With HISS, we obtain for the cubic CsVCl6(110) surface (No. 216) (17.7 Å thin film) a calculated band gap of 2.52 eV.